Computed values

compound, space group, system, expt., method, remark, result
wurtzite indium monophosphide, -, -1% strain applied along the [0001] axis, "unstrained InP (cubic, F-43m): electronic permittivity 9.61", PBE+D3(BJ), doubtful, mean electronic relative permittivity 11.18
hafnium zirconate, I41/a, +0.5% strain applied along the [001] axis, -, DFT-PBE, -, lattice constant a 5.097 Å; lattice constant c 10.56 Å; density 8.078 g/cm³; mean distance to the nearest neighbour 2.063 Å; shortest distance from O to its first shell of neighbours 2.059 Å; longest distance from O to its first shell of neighbours 2.080 Å
H2O3Si2, R-3, "ε = +2.4% along [0001], all other strain components zero", -, HSE06@PBE, -, calculated band gap 8.19 eV
Ba2ZnN2, I4/mmm, -, -, hybrid DFT (HSE06), -, calculated band gap 1.16 eV
CdS2Sn, R3m, -0.75% strain applied along the [1-100] axis, -, PBE+D3(BJ), -, volume 26.8 Å³ per atom
PbSeTeZn, Pmm2, -, -, DFT (LDA), -, formation energy -0.26 eV per atom
Sn2SSe, -, sheet, -, DFT-PBE, without LO-TO splitting, highest zone-center phonon frequency 265 cm⁻¹
C4Mo3W, Pmm2, under biaxial strain of +1.6% in the (001) plane, -, rSCAN, -, density of states within about 0.2 eV of the Fermi level 0.188 states/eV per atom
SnO, Pmn21, -2.4% biaxial strain in the (010) plane, unstrained SnO (P4/nmm): smallest direct gap 2.27 eV, rVV10, -, calculated smallest direct gap 1.927 eV
Cd7Se8Zn, P3m1, -, -, DFT (LDA), -, mean electron effective mass 0.04 electron masses
CMnTa, I-4m2, -, -, DFT-PBEsol, not the ground state, net magnetic moment 0.65 μB per atom
rutile-type nickelous fluoride, -, -, band gap 9.0 eV, HSEsol, -, calculated band gap 5.73 eV
cuprite red copper oxide, -, -1.5% strain applied along the [001] axis, -, MACE-MPA-0+D3(BJ) (machine-learned potential), -, lowest optical phonon at the zone centre (negative if imaginary) 47.25 cm⁻¹
CuFeO4Ta, P4322, -, -, PBE+U, -, net magnetic moment 0.57 μB per atom
BiCo2CuO4, C2/m, -, -, DFT-PBEsol, doubtful, density of states within about 0.2 eV of the Fermi level 0.357 states/eV per atom
Ga2InO6Y, R3, -, -, DFT-PBE, -, density 6.090 g/cm³; mean distance to the nearest neighbour 2.025 Å; lattice constant a 5.349 Å; lattice constant c 14.50 Å; mean distance from the Y site to its 6 nearest neighbours 2.289 Å